First-principles data

Within vdW-DF, Al substituting for Pb in PbCdI4 [R-3m] (1 in 4) (remark: doubtful: it includes the strain energy of another functional's geometry) is found to have a ΔE$_{sub}$ of 1.09 eV.
Within r2SCAN+D3(BJ)-ATM+SOC, germanium incorporated on the indium sublattice (next to 2 As and 2 Sb) in In$_{2}$Ga$_{3}$AlSbAs$_{5}$ [Cm] (1 in 6) (remark: doubtful: it includes the strain energy of another functional's geometry) is found to have a ΔE$_{sub}$ of 0.84 eV.
Within PBE+D3(BJ), Br substituting for Se in WSSe [P-6m2] (1 in 8) is found to have a ΔE$_{sub}$ of 1.16 eV.
Vanadium incorporated on the tantalum sublattice in TiTaNb$_{2}$C$_{2}$ (titanium tantalum niobium carbide) [P3m1] (1 in 4) was studied in GGA-PBE (remark: doubtful: it includes the strain energy of another functional's geometry), where its ΔE$_{sub}$ equals 0.45 eV.
Within SevenNet-l3i5 (machine-learned potential), arsenic incorporated on the tellurium sublattice (site 3 of 5) in W$_{2}$Mo$_{2}$Se$_{3}$Te$_{5}$ [Pm] (1 in 10) (remark: doubtful: it includes the strain energy of another functional's geometry) is found to have a ΔE$_{sub}$ of 0.23 eV.
Bromine incorporated on the selenium sublattice in MgZnSSe [Pmm2] (1 in 8) was studied in MACE-MPA-0 (machine-learned potential), where its ΔE$_{sub}$ equals 0.01 eV.
Within GGA-PBEsol, In substituting for Ti in TiRuO4 [Cmmm] (1 in 4) (remark: doubtful) is found to have a ΔE$_{sub}$ of 4.96 eV.
Li substituting for Zn in ZnNi2O4 [I41/a] (1 in 4) was studied in GGA-PBEsol, where its ΔE$_{sub}$ equals -0.87 eV.
Copper incorporated on the zirconium sublattice in hafnium zirconate (HfZrO$_{4}$) [P$\bar{4}$m2] (1 in 4) was studied in RPBE (remark: doubtful: it includes the strain energy of another functional's geometry), where its ΔE$_{sub}$ equals 11.59 eV.
Phosphorus incorporated on the selenium sublattice in sulvanite-type copper vanadium selenide (1 in 16) was studied in GGA-PBEsol, where its ΔE$_{sub}$ equals 1.23 eV.
Within GGA-PBEsol, iron incorporated on the nickel sublattice in TiNiSi$_{2}$ (titanium nickel silicide) [Pmmm] (1 in 8) is found to have a ΔE$_{sub}$ of 0.38 eV.
Chlorine incorporated on the selenium sublattice (next to 3 Sn) in SnPtSe$_{4}$ (tin platinum selenide) [P$\bar{3}$m1] (1 in 16) was studied in MACE-MPA-0 (machine-learned potential) (remark: doubtful: it includes the strain energy of another functional's geometry), where its ΔE$_{sub}$ equals -0.89 eV.
Within LAK, selenium incorporated on the nitrogen sublattice (next to 4 Ga) in InGa$_{4}$N$_{5}$ (indium gallium nitride) [I$\bar{4}$] (1 in 15) (remark: doubtful: it includes the strain energy of another functional's geometry) is found to have a ΔE$_{sub}$ of 2.55 eV.
W substituting for Nb in Ta2NbN3 [P-6] (1 in 6) was studied in PET-OMat-S (machine-learned potential), where its ΔE$_{sub}$ equals 1.86 eV.
Sn substituting for Bi (site 2 of 2) in YScPt2Bi2 [P-4m2] (1 in 8) was studied in PET-MAD-S 1.6+D3(BJ) (machine-learned potential), where its ΔE$_{sub}$ equals -0.30 eV.
Cr substituting for Nb (6-fold site) in Nb3B2 [P4/mbm] (1 in 18) was studied in GGA-PBEsol (remark: doubtful: it includes the strain energy of another functional's geometry), where its ΔE$_{sub}$ equals 1.40 eV.